With r2SCAN+rVV10, we obtain for Cs2NaGdI6 (space group Fm-3m) an average volume of cesium atoms by Bader partitioning of 44.8 Å^3, an average volume of sodium atoms by Bader partitioning of 9.3 Å^3, an average volume of gadolinium atoms by Bader partitioning of 17.8 Å^3 and an average volume of iodine atoms by Bader partitioning of 54.9 Å^3.
Calculations on BaAuGa2Ge (barium gold gallium germanide) (space group I-4m2, no. 119) with r²SCAN yield an average volume of barium atoms by Bader partitioning of 25.8 Å^3, an average volume of gold atoms by Bader partitioning of 26.6 Å^3, an average volume of gallium atoms by Bader partitioning of 19.3 Å^3 and an average volume of germanium atoms by Bader partitioning of 23.1 Å^3.
Calculations on Ni2FeO2(BO3) ludwigite with r2SCAN+U yield an average volume of nickel atoms by Bader partitioning of 8.6 Å^3, an average volume of iron atoms by Bader partitioning of 7.5 Å^3, an average volume of boron atoms by Bader partitioning of 1.6 Å^3 and an average volume of oxygen atoms by Bader partitioning of 11.7 Å^3.
Calculations on SrNbRuAs2 (strontium niobium ruthenium arsenide) (space group I-4m2, no. 119) with r²SCAN yield an average volume of strontium atoms by Bader partitioning of 19.4 Å^3, an average volume of niobium atoms by Bader partitioning of 14.8 Å^3, an average volume of ruthenium atoms by Bader partitioning of 20.2 Å^3 and an average volume of arsenic atoms by Bader partitioning of 25.9 Å^3.
Calculations on Cs3Tl2AgBr9 (cesium thallium silver bromide) (space group P-3m1, no. 164) with r2SCAN+rVV10 yield an average volume of cesium atoms by Bader partitioning of 40.5 Å^3, an average volume of thallium atoms by Bader partitioning of 21.2 Å^3, an average volume of silver atoms by Bader partitioning of 17.9 Å^3 and an average volume of bromine atoms by Bader partitioning of 37.8 Å^3.
With r2SCAN+rVV10, we obtain for Cs3Bi2 (space group C2/c) an average volume of cesium atoms by Bader partitioning of 43.1 Å^3 and an average volume of bismuth atoms by Bader partitioning of 60.3 Å^3.
With r²SCAN, we obtain for PaF4 (protactinium fluoride) (space group P-42_1c, no. 114) an average volume of protactinium atoms by Bader partitioning of 16.2 Å^3 and an average volume of fluorine atoms by Bader partitioning of 13.2 Å^3.
With r2SCAN+rVV10, we obtain for KLi2ScI6 (space group R3) an average volume of potassium atoms by Bader partitioning of 21.6 Å^3, an average volume of lithium atoms by Bader partitioning of 4.4 Å^3, an average volume of scandium atoms by Bader partitioning of 11.5 Å^3 and an average volume of iodine atoms by Bader partitioning of 51.3 Å^3.
Calculations on Sr2AgAu2 intermetallic (space group Immm, no. 71) with r²SCAN yield an average volume of strontium atoms by Bader partitioning of 20.0 Å^3, an average volume of silver atoms by Bader partitioning of 28.0 Å^3 and an average volume of gold atoms by Bader partitioning of 32.4 Å^3.
With r²SCAN, we obtain for Mn3CoNi12 intermetallic (space group P4/mmm, no. 123) an average volume of manganese atoms by Bader partitioning of 10.0 Å^3, an average volume of cobalt atoms by Bader partitioning of 10.4 Å^3 and an average volume of nickel atoms by Bader partitioning of 11.3 Å^3.
Calculations on TlSbCl4 (space group P2_1/c, no. 14) with r2SCAN+rVV10 yield an average volume of thallium atoms by Bader partitioning of 30.0 Å^3, an average volume of antimony atoms by Bader partitioning of 22.4 Å^3 and an average volume of chlorine atoms by Bader partitioning of 29.1 Å^3.
With r²SCAN, we obtain for Ba2Zn2O2TeSe (space group P3m1, no. 156) an average volume of barium atoms by Bader partitioning of 26.9 Å^3, an average volume of zinc atoms by Bader partitioning of 15.1 Å^3, an average volume of oxygen atoms by Bader partitioning of 17.9 Å^3, an average volume of tellurium atoms by Bader partitioning of 41.2 Å^3 and an average volume of selenium atoms by Bader partitioning of 34.8 Å^3.